Task: estimate the PBEsol on r²SCAN geometries result for one impact of a neutral 50 eV Ar atom on fluorinated monoclinic HfO2(-111), with 18.3 F per nm², after adding 6.1 HF per nm² (normal incidence, impact line 1.12 Å from a H atom 2.2 Å below the top and 0.58 Å from an O atom 2.9 Å below the top, slab at 0 K, at peak force on the projectile) (remark: not checked against measurements; one trajectory, not a mean).
Answer: potential energy (relative to the slab at rest and the projectile far away) 15.41 eV

Q: What does PBEsol on r²SCAN geometries give for one impact of a neutral 50 eV Ar atom on reconstructed β-Si3N4(0001) surface, free of adsorbates (impact along the surface normal, aimed at 0.1 Å from the centre of the broadest gap between the top-lying atoms, b = 0.24 Å relative to N 1.7 Å below the top and b = 1.54 Å relative to Si 1.9 Å below the top, slab at 0 K, at the peak of the force on the projectile) (remark: not checked against measurements; one trajectory, not a mean)?
A: The potential energy (relative to the slab at rest and the projectile far away) is 11.64 eV.

Task: estimate the PBEsol on r²SCAN geometries result for one impact of a neutral 25 eV Ar atom on Si(111), with one H on each top Si atom, after 5.2 exchanges per nm² of H for Br (incident along the normal, aimed at a point 0.1 Å from the highest Si atom, on a line that passes 0.11 Å from H 1.5 Å above the top and 0.10 Å from Si at the top, slab at 0 K, at the moment of the greatest force on the projectile) (remark: not checked against measurements; one trajectory, not a mean).
Answer: potential energy (relative to the slab at rest and the projectile far away) 6.88 eV

Q: What does r²SCAN+rVV10 on r²SCAN geometries give for one impact of a neutral 50 eV Ar atom on (0001) surface of α-quartz SiO2 bearing 9.7 geminal silanols per nm² (incident along the normal, aimed at a point 0.1 Å from the highest Si atom, on a line that passes 1.36 Å from O at the top and 1.42 Å from O 0.2 Å below the top, slab at 0 K, at the moment of the greatest force on the projectile) (remark: not checked against measurements; one trajectory, not a mean)?
A: The potential energy (relative to the slab at rest and the projectile far away) is 22.74 eV.